Simulation summary

wurtzite GaN (P63mc), Rh in an interstitial position, charge +2, spin 1/2, about Cs symmetry, nucleus: Ga with 4 N at 1.93 to 2.01 Å, 4.14 Å from the atom with the most spin, mean of 2 alike | DD-PBE0 on HSE06 geometries | e²qQ/h for ⁶⁹Ga 25.8 MHz | Voronoi spin population of the atom 0.004 electrons
β-Ga2O3 (C2/m), pair made of In incorporated on the Ga sublattice and a missing Ga atom, charge -1, spin 1, on the Ga site with 4 O at a mean 1.84 Å and the Ga site with 6 O at a mean 2.00 Å, about Cs symmetry, nucleus: Ga with 6 O at 1.92 to 2.10 Å, 8.52 Å from the atom with the most spin, mean of 2 alike | PBEsol on HSE06 geometries | e²qQ/h for ⁶⁹Ga 11.6 MHz | Voronoi spin population of the atom -0.005 electrons